Calculations on the transition state of the gas-phase reaction MoH2Cp2 + Si(OCH3)(OSiH3)3 → MoH2(CH3O)Cp + Si(OSiH3)3(cyclo[CHCHCHCHCH]) (singlet path; second reactant: a molecular model of a methoxy group; surface modeled: silica) with ωB97X-D3(BJ) yield a Mo-C distance (breaking bond) of 2.16 Å, a Mo-C Mayer bond order (breaking bond) of 2.02, a Si-O distance (breaking bond) of 1.70 Å, a Si-O Mayer bond order (breaking bond) of 0.86, a Mo-O distance (forming bond) of 2.24 Å and a Mo-O Mayer bond order (forming bond) of 0.21.